At the r²SCAN molecular dynamics level, one impact of a neutral 50 eV Ar atom on Si(111) fully capped with H on top Si sites, 5.2 nm⁻² of which have been exchanged for F (normal incidence, aimed 0.1 Å from the highest Si atom, on a line passing 0.10 Å from an H 1.5 Å above the top and 0.10 Å from an Si at the top, slab at 0 K, depths below the host's highest atom, negative above it) (remark: one trajectory, not a mean) shows a kinetic energy of the projectile (at 0.8 fs) of 50.00 eV, a kinetic energy of the projectile (at 5 fs) of 49.89 eV, a kinetic energy of the projectile (at 9.2 fs) of 48.91 eV, a kinetic energy of the projectile (at 13.4 fs) of 44.05 eV, a kinetic energy of the projectile (at 16.7 fs) of 34.65 eV and a kinetic energy of the projectile (at 18.2 fs) of 30.07 eV. At the r²SCAN molecular dynamics level, one impact of a neutral 25 eV Ar atom on TiN(100) surface without adsorbates (0° (normal) incidence, 0.63 Å from N at the surface top and 1.49 Å from Ti 0.2 Å below the top, 0 K, depth below the topmost host atom, negative for positions above it) (remark: one trajectory, not a mean) shows a kinetic energy of the projectile (at 41.2 fs) of 0.64 eV, a kinetic energy of the projectile (at 77.6 fs) of 1.39 eV, a kinetic energy of the projectile (at 99.6 fs) of 2.14 eV, a kinetic energy of the projectile (at 118.6 fs) of 2.94 eV, a kinetic energy of the projectile (at 149.9 fs) of 3.93 eV and a kinetic energy of the projectile (at 164.5 fs) of 4.01 eV. At the r²SCAN molecular dynamics level, one impact of a neutral 15 eV Ar atom on clean (0001) surface of ruthenium (target at 0 K, bombarded at normal incidence, line of incidence 0.77 Å from Ru in the surface plane and 1.30 Å from Ru 2.0 Å beneath it, depth zero at the highest host atom, negative on the vacuum side) (remark: one trajectory, not a mean) shows a kinetic energy of the projectile (at 64.8 fs) of 6.31 eV, a kinetic energy of the projectile (at 76.3 fs) of 6.87 eV, a kinetic energy of the projectile (at 87.5 fs) of 7.04 eV, a kinetic energy of the projectile (at 109.7 fs) of 7.10 eV and a kinetic energy of the projectile (at 120.8 fs) of 7.09 eV. According to r²SCAN molecular dynamics, one impact of a neutral 15 eV Ar atom on amorphous SiO₂ with 4.1 Si-CH₃ per nm² (impact along the surface normal, b = 0.98 Å relative to H 1.2 Å above the top and b = 1.54 Å relative to H 1.4 Å above the top, slab at 0 K, depths from the host's highest atom, sign negative above it) (remark: the total energy wasn't well conserved; one trajectory, not a mean; a learned potential made the glass) has a kinetic energy of the projectile (at 49.3 fs) of 3.25 eV, a kinetic energy of the projectile (at 70.7 fs) of 0.91 eV, a kinetic energy of the projectile (at 167.8 fs) of 1.69 eV, a kinetic energy of the projectile (at 251.4 fs) of 1.59 eV, a kinetic energy of the projectile (at 341.1 fs) of 0.62 eV and a kinetic energy of the projectile (at 503.1 fs) of 0.10 eV. At the r²SCAN molecular dynamics level, one impact of a neutral 15 eV Ar atom on free sheet of graphene (incident along the normal, aimed at a point 0.1 Å from the highest C atom, on a line that passes 0.10 Å from C at the top and 1.36 Å from C at the top, slab at 0 K, depths below the host's highest atom, negative above it) (remark: one trajectory, not a mean) shows a kinetic energy of the projectile (at 1.3 fs) of 15.03 eV, a kinetic energy of the projectile (at 8.9 fs) of 14.82 eV, a kinetic energy of the projectile (at 16.8 fs) of 12.90 eV, a kinetic energy of the projectile (at 28.6 fs) of 3.23 eV, a kinetic energy of the projectile (at 70.2 fs) of 0.85 eV and a kinetic energy of the projectile (at 98.8 fs) of 0.96 eV. At the r²SCAN molecular dynamics level, one impact of a neutral 25 eV H atom on rearranged configuration of F- and NH-bearing amorphous Si₃N₄ (perpendicular incidence, path 1.77 Å from H lying 0.7 Å above the top and 1.30 Å from N lying at the top itself, slab temperature 0 K, at the time of largest force on the projectile) (remark: the total energy wasn't well conserved; one trajectory, not a mean; a learned potential made the glass) shows a kinetic energy of the projectile of 9.16 eV. According to r²SCAN molecular dynamics, one impact of a neutral 5 eV H atom on free monolayer of h-BN (incident along the normal, aimed at a point 0.1 Å from the highest B atom, on a line that passes 0.10 Å from B at the top and 1.38 Å from N at the top, slab at 0 K, depths below the host's highest atom, negative above it) (remark: one trajectory, not a mean) has a kinetic energy of the projectile (at 0.3 fs) of 5.04 eV, a kinetic energy of the projectile (at 2.3 fs) of 5.01 eV, a kinetic energy of the projectile (at 4.4 fs) of 4.76 eV, a kinetic energy of the projectile (at 7 fs) of 0.86 eV, a kinetic energy of the projectile (at 7.4 fs) of 0.11 eV and a kinetic energy of the projectile (at 10.5 fs) of 3.84 eV. At the r²SCAN molecular dynamics level, one impact of a neutral 25 eV O atom on clean (111) surface of copper (θ = 0°, trajectory passing 0.71 Å from one outermost Cu and 1.90 Å from a second outermost Cu, substrate at 0 K, snapshot at the projectile's peak force) (remark: the total energy wasn't well conserved; one trajectory, not a mean) shows a kinetic energy of the projectile of 11.82 eV.